PbCdSSe (R3m), (11-20) facet, film thickness 8.0 Å by HSE06@PBE => calculated minimum vertical band gap 2.606 eV
SnSi3O8 (C2), neutral oxygen vacancy defect (VO) (site 4 of 4), pure-element reservoirs, 24-atom supercell by DFT-r2SCAN (remark: doubtful: it includes the strain energy of another functional's geometry) => E_f 3.87 eV
TaSe2 (P63/mmc), S substituting for Se, 1 in 16 by PBE+D3(BJ) (remark: doubtful) => electronic density of states near the Fermi level (within about 0.4 eV) 0.636 states/eV per atom
Ni3Si (P4/mmm), neutral nickel vacancy defect (VNi) (site 1 of 2), biaxially strained by +2% in the (001) plane, supercell of 32 atoms, silicon-rich by DFT-PBEsol => E_f 1.12 eV
SnPtSe4 (C2/m) by rev-vdW-DF2 => unit-cell parameter a 13.01 Å, b-axis length 3.821 Å, lattice parameter c 6.599 Å, volumetric mass density 7.306 g cm⁻³, average nearest-neighbor distance ⟨dNN⟩ 2.574 Å, conventional unit cell angle β 119.2 °
ScInN2 (P4/mmm) by DFT-PBEsol => elastic stiffness coefficient c33 311.8 GPa, elastic stiffness coefficient c44 130.3 GPa, polycrystalline Poisson's ratio ν (Hill average) 0.242, longitudinal sound velocity vl (polycrystalline) 7.369 km s⁻¹, polycrystalline transverse sound velocity 4.297 km s⁻¹, ΘD (elastic) 622.1 K
Ag3Pt (Pm-3m), (111) surface, 4.6 Å film by DFT-PBEsol => surface energy σ 1.25 J m⁻²
NaLi5P2 (P3m1), (11-20) facet, film thickness 4.3 Å by DFT-HSE06 => calculated band gap 1.20 eV